the orthorhombic CaSc<sub>2</sub>O<sub>4</sub> (001)/tetragonal Ca<sub>4</sub>As<sub>2</sub>O (001) heterojunction was studied in r2SCAN+rVV10 with HSE06 band edges, where its ΔE<sub>v</sub> (CaSc<sub>2</sub>O<sub>4</sub> relative to Ca<sub>4</sub>As<sub>2</sub>O) equals -3.22 eV and its ΔE<sub>c</sub> (CaSc<sub>2</sub>O<sub>4</sub> relative to Ca<sub>4</sub>As<sub>2</sub>O) equals 0.117 eV.
Within r2SCAN+rVV10 with HSE06 band edges, a vertical HfSe<sub>3</sub>/MoTeS heterostructure of monolayers is found to have a ΔE<sub>c</sub> (HfSe<sub>3</sub> relative to MoTeS) of 0.0924 eV.
cubic LaH<sub>2</sub> (110)/cubic PbTe (110), lattice match 2 was studied in r2SCAN+rVV10 with HSE06 band edges (remark: this method failed a lab check: a barrier's change between two metals on one substrate), where its p-SBH equals 0.993 eV.
P42/mnm MoO2(100) on P4/nmm CaHBr(001) was studied in r2SCAN+rVV10 (remark: this method failed a lab check: work of separation), where its work of separation equals 0.184 J/m².
Within r2SCAN+rVV10 with HSE06 band edges, the cubic CsCl (110)/hexagonal WS<sub>2</sub> (0001) heterojunction is found to have a ΔE<sub>v</sub> (CsCl relative to WS<sub>2</sub>) of -1.34 eV and a ΔE<sub>c</sub> (CsCl relative to WS<sub>2</sub>) of 3.74 eV.
Pt with H in solid solution (750 K) was studied in r²SCAN, where its most negative segregation energy equals -0.618 eV and its misfit volume ΔV equals 4.03 Å3.
Im-3m W(110) on Fm-3m LaMg3(111), fit 3 was studied in r2SCAN+rVV10, where its work of separation equals 2.80 J/m², its shortest interatomic distance across the interface equals 2.74 angstrom and its contact potential equals 1.76 eV.
Within r2SCAN+rVV10, C2/m NbAs2(001) on C2/c MgGeO3(010) is found to have a shortest interatomic distance across the interface of 2.21 angstrom and an interfacial dipole of 0.442 eV.